First-principles data

| Compound | Space group | Theory | Result |
|---|---|---|---|
| BaCoZn2Ge | P4/mmm | DFT (r2SCAN) | elastic shear modulus 38.7 GPa; Young's modulus of elasticity 97.2 GPa; Poisson's ratio 0.26; ρ 6.43 g/cm³; incompressibility K 66.7 GPa; A^U 1.8 |
| Sc2PTe | R-3m | DFT (r2SCAN) | intraband plasma frequency 3.71 eV; r.m.s. Fermi speed 5.04 ×10⁵ m/s; bulk resistivity × electron mean free path 18.5 ×10⁻¹⁶ Ω m²; ħω_p,min 2.16 eV; highest plasma frequency ω_p in any direction 4.28 eV; product of bulk resistivity and mean free path (ρ_0λ) along the optimal axis 14.0 ×10⁻¹⁶ Ω m² |
| NiIr | I4_1/amd | DFT (r2SCAN) | calculated energy gap 0.00 eV |
| KAuCl2 | R-3m | r2SCAN+rVV10 | average volume of potassium atoms by Bader partitioning 21.4 Å^3; average volume of gold atoms by Bader partitioning 40.5 Å^3; average volume of chlorine atoms by Bader partitioning 34.7 Å^3 |
| K2RhAgH6 | P-3m1 | DFT (r2SCAN) | splitting of the top two valence bands 0.00 eV |
| Ca2Ag2Ga | C2/m | DFT (r2SCAN) | imaginary part of the interband dielectric function at 3 eV 5.1; imaginary part of the interband dielectric function at 5 eV 4.1 |
| TaMoIr6 | P4/mmm | DFT (r2SCAN) | average QTAIM charge of Ta 1.78 e; average QTAIM charge of Mo 1.24 e; average QTAIM charge of Ir -0.50 e |
| Ag4Au4In | I4/mmm | DFT (r2SCAN) | colour parameter L* 93; colour parameter a* -1; b* 18; C* 18 |